1. ReTaBa2O6 (space group Fm-3m, No. 225): DFT (r2SCAN) density 9.10 g/cc, formation energy ΔE_cp relative to the most competing phases 99 meV per atom, cohesive energy per atom 6.43 eV per atom, density of states at the Fermi energy 0.12 per eV per atom
2. Cs2LiCrC6N6 (space group Fm-3m, No. 225): DFT (r2SCAN) density 2.56 g/cc, formation energy ΔE_cp relative to the most competing phases 159 meV per atom, cohesive energy per atom 5.30 eV per atom
3. Ni3Ca2S2 (space group R-3m, No. 166): DFT (r2SCAN) density 4.00 g/cc, cohesive energy per atom 4.35 eV per atom, density of states at the Fermi energy 0.102 per eV per atom
4. scheelite-type ReRbO4: DFT (PBE) density 4.57 g/cc, formation energy ΔE_cp relative to the most competing phases -257 meV per atom, cohesive energy per atom 5.47 eV per atom [experimental value: density = 4.99 g/cm³ (H0_4)]
5. AcRhN (space group P42/mmc, No. 131): DFT (r2SCAN) density 9.81 g/cc, formation energy ΔE_cp relative to the most competing phases -62 meV per atom, cohesive energy per atom 5.51 eV per atom, density of states at the Fermi energy 0.39 per eV per atom
6. Fe2KP2 (space group I4/mmm, No. 139), NSP calculation: r2SCAN+rVV10 density 4.03 g/cc, cohesive energy per atom 3.97 eV per atom, density of states at the Fermi energy 0.691 per eV per atom
7. HgKF2 (space group I4/mmm, No. 139): DFT (r2SCAN) density 6.35 g/cc, cohesive energy per atom 2.79 eV per atom
8. Co2CuF6 (space group C2/m, No. 12): r2SCAN+U density 4.79 g/cc, formation energy ΔE_cp relative to the most competing phases 50 meV per atom
9. Cr2MnSbO8 (space group Imm2, No. 44): r2SCAN+U density 5.62 g/cc, formation energy ΔE_cp relative to the most competing phases 13 meV per atom
10. Sc3Na3Te2Se4 (space group R3m, No. 160): DFT (r2SCAN) density 4.29 g/cc, formation energy ΔE_cp relative to the most competing phases 22 meV per atom, cohesive energy per atom 4.18 eV per atom
11. ZnSrSi2N4 (space group P6322, No. 182): DFT (r2SCAN) density 4.14 g/cc, formation energy ΔE_cp relative to the most competing phases 5 meV per atom, cohesive energy per atom 5.14 eV per atom
12. VSnF6 (space group R-3, No. 148): r2SCAN+U density 4.28 g/cc
13. NbB3 (space group R-3m, No. 166): DFT (r2SCAN) density 5.24 g/cc, cohesive energy per atom 6.68 eV per atom, density of states at the Fermi energy 0.38 per eV per atom
14. BeScGe (space group I41md, No. 109): DFT (r2SCAN) density 4.48 g/cc, formation energy ΔE_cp relative to the most competing phases 25 meV per atom, cohesive energy per atom 4.53 eV per atom, density of states at the Fermi energy 0.37 per eV per atom
15. LiNi2MnO4 (space group P1): r2SCAN+U density 5.56 g/cc, formation energy ΔE_cp relative to the most competing phases 6 meV per atom
16. KMn2AsTe (space group I4mm): DFT (r2SCAN) density 4.37 g/cc, cohesive energy per atom 3.26 eV per atom
17. CaBe2AsP (space group P3m1): DFT (r2SCAN) density 3.24 g/cc, formation energy ΔE_cp relative to the most competing phases 6 meV per atom, cohesive energy per atom 3.99 eV per atom
18. OsTaSb (space group F-43m, No. 216): DFT (r2SCAN) density 13.78 g/cc, cohesive energy per atom 6.55 eV per atom
19. PtPS (space group C2/c): r2SCAN+rVV10 density 7.78 g/cc, formation energy ΔE_cp relative to the most competing phases 7 meV per atom, cohesive energy per atom 4.86 eV per atom
20. Zn2Zr3 (space group P42/mnm, No. 136): DFT (PBE) density 6.83 g/cc, formation energy ΔE_cp relative to the most competing phases 36 meV per atom, cohesive energy per atom 4.35 eV per atom, density of states at the Fermi energy 1.54 per eV per atom [experimental value: density = 6.6 g/cm³ (single crystal)]
21. Al4Nb4Si2C9 (space group P-3m1, No. 164): DFT (r2SCAN) density 5.07 g/cc, formation energy ΔE_cp relative to the most competing phases 59 meV per atom, cohesive energy per atom 6.56 eV per atom, density of states at the Fermi energy 0.15 per eV per atom
22. CaNa4P2 (space group R-3m, No. 166): DFT (r2SCAN) density 2.05 g/cc, formation energy ΔE_cp relative to the most competing phases 68 meV per atom, cohesive energy per atom 2.51 eV per atom
23. NiMn2F6 (space group R3): r2SCAN+U density 3.93 g/cc, formation energy ΔE_cp relative to the most competing phases 78 meV per atom
24. Fe2Ag3O5 (space group C2/m, No. 12): r2SCAN+U density 6.57 g/cc, formation energy ΔE_cp relative to the most competing phases 30 meV per atom, density of states at the Fermi energy 0.22 per eV per atom
25. GeNb2O7 (space group C2/c): DFT (PBEsol) density 5.56 g/cc
26. Li2NiO3 (space group Immm): DFT (r2SCAN) density 4.26 g/cc, formation energy ΔE_cp relative to the most competing phases 110 meV per atom, cohesive energy per atom 4.28 eV per atom, density of states at the Fermi energy 0.13 per eV per atom
27. Re2CuTlO8 (space group P-3m1, No. 164): r2SCAN+rVV10 density 6.24 g/cc, formation energy ΔE_cp relative to the most competing phases 56 meV per atom, cohesive energy per atom 5.28 eV per atom
28. Bi3MgCa2Cs3 (space group Cmme, No. 67): r2SCAN+rVV10 density 4.95 g/cc, cohesive energy per atom 2.63 eV per atom
29. TlPd2Hf2 (space group P4/mbm, No. 127): DFT (r2SCAN) density 13.42 g/cc, formation energy ΔE_cp relative to the most competing phases 17 meV per atom, cohesive energy per atom 5.13 eV per atom, density of states at the Fermi energy 0.43 per eV per atom
30. CoRb3F6 (space group Fm-3m, No. 225), NSP calculation: r2SCAN+U density 4.07 g/cc
31. CdIBr (space group P3m1): r2SCAN+rVV10 density 5.47 g/cc, formation energy ΔE_cp relative to the most competing phases 16 meV per atom, cohesive energy per atom 2.28 eV per atom
32. Fe2BaOS2 (space group Pmmn, No. 59): DFT (r2SCAN) density 4.43 g/cc, formation energy ΔE_cp relative to the most competing phases 6 meV per atom, cohesive energy per atom 4.85 eV per atom